First-principles data

According to PET-OMAD-S (machine-learned potential), a neutral B interstitial in Zr (Fm-3m) (27-atom cell, from the pure elements) has a formation energy of -0.3 eV. At the r²SCAN level, the neutral aluminum vacancy (7-fold site) in Al₇Cu₂LaY₂ (#12) (36-atom cell) shows a density of states within about 0.4 eV of the Fermi level of 0.420 states/eV per atom. According to SevenNet-l3i5 (machine-learned potential), B₂FeMn₂ (#127) has a formation energy of -0.4 eV per atom. According to r²SCAN, the (100) face of Ge₃NiY (#65) (6.1 Å film) has a work function of 4.3 eV. According to r²SCAN, Sc5PBi4 (Immm) has a volume of 25 Å³ per atom. According to GGA-PBEsol, a thin (112̄0)-oriented layer of GeNi₃Si (about 8 Å thick (on the ordered crystal's own axes), with Ti for the outermost Ge) has a mean distance to the nearest neighbour of 2.305 Å, a height between the outermost atoms of 6.066 Å and a distance from a replaced site to the nearest atom of the rest of the film of 2.439 Å. At the MACE-MPA-0 (machine-learned potential) level, an indium atom occupying a cadmium lattice site in chalcopyrite cadmium germanium diarsenide (1 in 10) shows a substitution energy of 0.1 eV. At the GGA-PBEsol level, Br₄Cs₂F₂Ru (#139) shows a volume of 31 Å³ per atom. At the HSE12 level, In substituting for Ti in karrooite (MgTi2O5) (Cmcm) (1 in 12) shows a theoretical gap between filled and empty levels of 2.856 eV, a net spin moment of the cell of 1 μB and a largest spin moment on one atom of 0.737 μB. According to GGA-PBEsol, L12 Fe₃Ga has a bulk modulus of 190 GPa. According to rVV10, an indium atom occupying a tin lattice site (next to 3 S and 3 Se) in Hf₂S₅Se₃Sn₂ (#156) (1 in 6) has a substitution energy of 0.3 eV. At the r²SCAN+rVV10 level, Ni₅RuTa₂ (#65) shows a density of states within about 0.4 eV of the Fermi level of 0.474 states/eV per atom. According to HSE06, LiLuPdGe (F-43m) has a theoretical widest gap near the Fermi level of 0.558 eV and a theoretical gap between filled and empty levels of 0.558 eV. According to r²SCAN, AgAuPd₂Sn₄ (#164) has a theoretical band gap of 0.0 eV. At the LDA level, GeSi₄Sn₅ (#8) shows a theoretical widest gap near the Fermi level of 0.202 eV and a theoretical gap between filled and empty levels of 0.202 eV. According to r²SCAN, B₂CaCo₂N (#139) has a formation energy of -0.6 eV per atom.